DFT results

crystal & system & functional & remark & initial-state zinc 1s core-electron binding energy minus its mean value in the film without defects [eV] & ΔE$_B$(Zn 1s, initial state) with respect to the same site in the defect-free cell [eV] \\
\hline
low-density amorphous InGaZnO$_4$ (5.53 g/cm³) & Zn atom (bonded to 5 O; 3.47 Å from the defect) at interstitial H (charge -1; as H on metal; nearest metals Zn at 1.6 Å, Zn at 1.7 Å, In at 2.3 Å, Ga at 3.3 Å and Zn at 3.5 Å) & r2SCAN & not checked against measurements; a learned potential made the glass; usually not the lowest form at this charge; without the cell's charged background, about 0.2 eV higher per unit of positive charge; with the core hole its sign may differ & -0.29 & 0.00 \\